We ran MACE-MPA-0 (machine-learned potential) on orthorhombic Zr3Ni4Si3Ge (Imm2, orthorhombic) and found that its bulk modulus is 164 GPa.
When monoclinic Ca2HfPbO6 (P2_1/c, monoclinic) is calculated with MACE-MPA-0 (machine-learned potential), the bulk modulus is 143 GPa.
We ran DFT (PBEsol) on tetragonal Ba4LiAg3Cu4As8 (I-42m, tetragonal) and found that its bulk modulus is 73 GPa.
We ran DFT (PBEsol) on monoclinic Li2MgZrS4 (P2/m, monoclinic) and found that its bulk modulus is 57 GPa.
We ran MACE-MPA-0 (machine-learned potential) on orthorhombic Ni7Li3Cu2 (Pmm2, orthorhombic) and found that its bulk modulus is 111 GPa.
We ran PET-OMat-S (machine-learned potential) on orthorhombic Cr3PtAu4 (Cmmm, orthorhombic) (remark: not the ground state) and found that its bulk modulus is 134 GPa.
We ran PET-OMat-S (machine-learned potential) on monoclinic In2Al5GaB2P10 (Cm, monoclinic) and found that its bulk modulus is 81 GPa.
When rhombohedral BaCa3Sr4Cd8 (R3m, rhombohedral) is calculated with DFT (PBEsol), the bulk modulus is 19 GPa.
When monoclinic Cd3HgBeSTe4 (Pm, monoclinic) is calculated with PET-OMAD-S (machine-learned potential), the bulk modulus is 46 GPa.
When tetragonal CaPd2SiP (I4mm, tetragonal) is calculated with DFT (PBEsol), the bulk modulus is 124 GPa.
We ran PET-OMAD-S (machine-learned potential) on monoclinic CdZnHg2Se3Te (Cm, monoclinic) and found that its bulk modulus is 49 GPa.
When tetragonal TiMnTe8 (P422, tetragonal) is calculated with r2SCAN meta-GGA (remark: doubtful), the bulk modulus is 26 GPa.
We ran rev-vdW-DF2 on monoclinic W2S3Se (P2/m, monoclinic) and found that its bulk modulus is 57 GPa.
We ran MACE-MPA-0 (machine-learned potential) on monoclinic Li3Al2GaO6 (Cm, monoclinic) and found that its bulk modulus is 85 GPa.
When monoclinic Cd4Sn2SeS7 (Pm, monoclinic) is calculated with PET-MAD-S 1.6 (machine-learned potential), the bulk modulus is 30 GPa.
We ran DFT (PBEsol) on tetragonal Zr2AgIn (P4/mmm, tetragonal) and found that its bulk modulus is 112 GPa.